Calculated properties

With r²SCAN and PBEsol+U, we obtain for Sr2FeCrAsO3 [P4/nmm] a high-frequency dielectric constant ε_∞ of 11.5, an ionic dielectric constant ε_ion of 9.51, a RI of 3.39, a birefringence δ of 1.200, a below-gap reflectance of 0.296 and an optical polarizability of 22.7 Å³ per formula unit.
Calculations on Sr2CoWO6 [P-1] with r²SCAN+U and HSE06 yield a high-frequency dielectric constant ε_∞ of 4.37, an ionic dielectric constant ε_ion of 17.4, a RI of 2.09, a birefringence δ of 0.009, a below-gap reflectance of 0.124 and an optical polarizability of 15.8 Å³ per formula unit.
With HSE06, we obtain for BaCa₂P₂ [No. 164] a high-frequency dielectric constant ε_∞ of 5.93, a RI of 2.43, a birefringence δ of 0.051, a below-gap reflectance of 0.174 and an optical polarizability of 22.7 Å³ per formula unit.
Calculations on Sr₂Mg(BO₃)₂ [No. 12] with r2SCAN yield a high-frequency dielectric constant ε_∞ of 3.02, an ionic dielectric constant ε_ion of 7.05, a RI of 1.74, a birefringence δ of 0.088, a below-gap reflectance of 0.073 and an optical polarizability of 12.0 Å³ per formula unit.
Calculations on tricalcium diborate [No. 58] with HSE06 yield a high-frequency dielectric constant ε_∞ of 2.76, a RI of 1.66, a birefringence δ of 0.024, a below-gap reflectance of 0.062 and an optical polarizability of 12.0 Å³ per formula unit.
With r²SCAN and r²SCAN+rVV10, we obtain for AsSe₂ [No. 12] (remark: has imaginary modes) a high-frequency dielectric constant ε_∞ of 13.4, a RI of 3.66, a birefringence δ of 1.653, a below-gap reflectance of 0.326, an optical polarizability of 14.7 Å³ per formula unit and an ω_LO,max of 287 cm⁻¹.
With r2SCAN, we obtain for SrLa₂F₈ [No. 8] a high-frequency dielectric constant ε_∞ of 2.45, an ionic dielectric constant ε_ion of 7.67, a RI of 1.56, a birefringence δ of 0.054, a below-gap reflectance of 0.048 and an optical polarizability of 13.2 Å³ per formula unit.
With r2SCAN, we obtain for BaPtF6 [R-3m] (remark: has imaginary modes) a high-frequency dielectric constant ε_∞ of 2.67, a RI of 1.64, a birefringence δ of 0.077, a below-gap reflectance of 0.058, an optical polarizability of 10.1 Å³ per formula unit and an ω_LO,max of 614 cm⁻¹.
Calculations on SrGaSbO₅ [No. 15] with r2SCAN yield a high-frequency dielectric constant ε_∞ of 3.50, an ionic dielectric constant ε_ion of 7.22, a RI of 1.87, a birefringence δ of 0.046, a below-gap reflectance of 0.092 and an optical polarizability of 11.7 Å³ per formula unit.
As measured, PbTe (Fm-3m) has an electronic permittivity of 32.8 and a refractive index of 5.7 (infrared). Calculations on lead(II) telluride [No. 194] with HSE06 yield a high-frequency dielectric constant ε_∞ of 17.3, a RI of 4.16, a birefringence δ of 0.530, a below-gap reflectance of 0.375 and an optical polarizability of 14.0 Å³ per formula unit.
Measurements on Si (Fd-3m) find an electronic permittivity of 11.8 (298 K) and a refractive index of 3.4 (infrared). Calculations on diamond cubic Si [Fd-3m] with HSE06 yield a high-frequency dielectric constant ε_∞ of 11.2, a RI of 3.34, a birefringence δ of 0.000, a below-gap reflectance of 0.291 and an optical polarizability of 3.72 Å³ per formula unit.
Calculations on TiSnO₄ [No. 8] with r2SCAN yield a high-frequency dielectric constant ε_∞ of 5.13, an ionic dielectric constant ε_ion of 30.2, a RI of 2.26, a birefringence δ of 0.213, a below-gap reflectance of 0.150 and an optical polarizability of 9.39 Å³ per formula unit.